First-principles data

Task: estimate the harmonic transition-state theory on rev-vdW-DF2 result for the transfer of one chlorine atom from Si₂Cl₆* to the surface, leaving SiCl₂SiCl₃*, on NiSi(111) (Ni/Si-terminated, 6.9 preadsorbed CO/nm²) (surface cell area 1.16 nm²) (remark: this method missed its lab check on clean surfaces' barriers; the surface itself rearranges; the barrier may be too low, as DFT didn't follow the whole path; may be too fast, as any rise to the separated fragments isn't counted).
Answer: base-10 logarithm of the forward reaction rate constant in s⁻¹ at 200 °C -3.8, base-10 logarithm of the forward reaction rate constant in s⁻¹ at 300 °C -0.8, base-10 logarithm of the forward reaction rate constant in s⁻¹ at 400 °C 1.2 and base-10 logarithm of the reaction probability per incident gas molecule at 300 °C, if not blocked by the layer -13.3

Q: What does HSE06 on r²SCAN geometries give for a Zn atom (neighbours O at 1.88, 1.89 and 1.92 Å; nearest metal Ga at 3.04 Å; 2.85 Å from the defect) at an O vacancy (charge +2; the missing O was bonded to 1 In and 3 Zn; nearest metals Zn at 2.0 Å, Zn at 2.5 Å, In at 2.5 Å, Zn at 2.9 Å and Zn at 3.2 Å) in low-density amorphous structure of InGaZnO₄ at 4.75 grams per cubic centimetre (remark: such values missed their lab check; a learned potential made the glass)?
A: The nuclear quadrupole coupling constant C_Q of ⁶⁷Zn is 54.3 MHz and the asymmetry ηQ of the quadrupole coupling tensor is 0.20.

Q: What does ωB97X-D3(BJ) give for gaseous Ti(SiMe3)(OMe)3⁻ (doublet, anion of: trimethoxo(trimethylsilyl)titanium)?
A: The zero-point energy EZP is 6.355 eV.

Q: What does r²SCAN on HSE06 geometries give for a nearest-neighbor Sc_{Mg}–Ti_{Mg} pair in MgO (charge 0, spin 3/2, about C2v symmetry, nucleus: Ti with 6 O at 2.17 to 2.23 Å, part of the defect and with the most spin) (remark: transition-metal guests' couplings missed their lab check; the orbital term is left out, and may be large; in a test radical the isotropic part was over 25% off the all-electron value)?
A: The axial component of the ⁴⁷Ti hyperfine tensor, (A∥ − a_iso)/2 is -1.19 MHz.